{"formula": "FrPbBi", "sg": "Imm2", "xc": "r2SCAN shifted to the HSE06 gap + SOC", "calculated energy difference ΔE (absorption onset minus band gap) [eV]": 0.29, "direct absorption onset at α = 10 μm⁻¹ [eV]": 1.24, "direct optical absorption coefficient α at λ = 589 nm [per μm]": 56, "ideal solar cell efficiency η (thickness L = 0.5 μm, direct absorption) [%]": 18.4}
{"formula": "SrPbTe2", "sg": "P4/mmm", "xc": "r2SCAN shifted to the HSE06 gap + SOC", "calculated energy difference ΔE (absorption onset minus band gap) [eV]": 0.11, "direct absorption onset at α = 10 μm⁻¹ [eV]": 1.31, "direct optical absorption coefficient α at λ = 589 nm [per μm]": 67, "ideal solar cell efficiency η (thickness L = 0.5 μm, direct absorption) [%]": 15.2}
{"formula": "MnSnS4", "sg": "P2/m", "xc": "r2SCAN+rVV10 shifted to the HSE06 gap", "calculated energy difference ΔE (absorption onset minus band gap) [eV]": 0.36, "direct absorption onset at α = 10 μm⁻¹ [eV]": 1.59, "direct optical absorption coefficient α at λ = 589 nm [per μm]": 30, "ideal solar cell efficiency η (thickness L = 0.5 μm, direct absorption) [%]": 20.5}
{"formula": "Ni(SeO3)2", "sg": "P2_1/c", "xc": "r2SCAN+U shifted to the HSE06 gap", "calculated energy difference ΔE (absorption onset minus band gap) [eV]": 0.25, "direct absorption onset at α = 10 μm⁻¹ [eV]": 2.74, "direct optical absorption coefficient α at λ = 589 nm [per μm]": 0.00, "ideal solar cell efficiency η (thickness L = 0.5 μm, direct absorption) [%]": 10.0}
{"formula": "KTlGa2I4", "sg": "P2/m", "xc": "r2SCAN+rVV10 shifted to the HSE06 gap", "calculated energy difference ΔE (absorption onset minus band gap) [eV]": 0.21, "direct absorption onset at α = 10 μm⁻¹ [eV]": 3.30, "direct optical absorption coefficient α at λ = 589 nm [per μm]": 0.00, "ideal solar cell efficiency η (thickness L = 0.5 μm, direct absorption) [%]": 11.0}
{"formula": "AgMn2InTe4", "sg": "I-42m", "xc": "r2SCAN+rVV10 shifted to the HSE06 gap", "calculated energy difference ΔE (absorption onset minus band gap) [eV]": 0.04, "direct absorption onset at α = 10 μm⁻¹ [eV]": 2.43, "direct optical absorption coefficient α at λ = 589 nm [per μm]": 0.00, "ideal solar cell efficiency η (thickness L = 0.5 μm, direct absorption) [%]": 18.9}
{"formula": "CsPu2Br6", "sg": "C2/m", "xc": "r2SCAN+rVV10 shifted to the HSE06 gap", "calculated energy difference ΔE (absorption onset minus band gap) [eV]": 0.01, "direct absorption onset at α = 10 μm⁻¹ [eV]": 0.57, "direct optical absorption coefficient α at λ = 589 nm [per μm]": 0.60}
{"formula": "TlCaVCl6", "sg": "P312", "xc": "r2SCAN+U+rVV10 shifted to the HSE06 gap", "calculated energy difference ΔE (absorption onset minus band gap) [eV]": 0.26, "direct absorption onset at α = 10 μm⁻¹ [eV]": 4.30, "direct optical absorption coefficient α at λ = 589 nm [per μm]": 0.00, "ideal solar cell efficiency η (thickness L = 0.5 μm, direct absorption) [%]": 4.8}
{"formula": "KCuI2Br6", "sg": "P-1", "xc": "r2SCAN+rVV10 shifted to the HSE06 gap", "calculated energy difference ΔE (absorption onset minus band gap) [eV]": 0.18, "direct absorption onset at α = 10 μm⁻¹ [eV]": 0.87, "ideal solar cell efficiency η (thickness L = 0.5 μm, direct absorption) [%]": 14.1}
{"formula": "TlHgIrF6", "sg": "P-31c", "xc": "r2SCAN shifted to the HSE06 gap", "calculated energy difference ΔE (absorption onset minus band gap) [eV]": 0.22, "direct absorption onset at α = 10 μm⁻¹ [eV]": 2.58, "direct optical absorption coefficient α at λ = 589 nm [per μm]": 0.00, "ideal solar cell efficiency η (thickness L = 0.5 μm, direct absorption) [%]": 8.5}
{"formula": "La2AgCuO2Se2", "sg": "P-4m2", "xc": "r2SCAN shifted to the HSE06 gap", "calculated energy difference ΔE (absorption onset minus band gap) [eV]": 0.06, "direct absorption onset at α = 10 μm⁻¹ [eV]": 3.17, "direct optical absorption coefficient α at λ = 589 nm [per μm]": 0.00, "ideal solar cell efficiency η (thickness L = 0.5 μm, direct absorption) [%]": 13.2}
{"formula": "Ba8As4OF2", "sg": "I4/mmm", "xc": "r2SCAN+rVV10 shifted to the HSE06 gap", "calculated energy difference ΔE (absorption onset minus band gap) [eV]": 0.25, "direct absorption onset at α = 10 μm⁻¹ [eV]": 2.69, "direct optical absorption coefficient α at λ = 589 nm [per μm]": 5.0, "ideal solar cell efficiency η (thickness L = 0.5 μm, direct absorption) [%]": 25.5}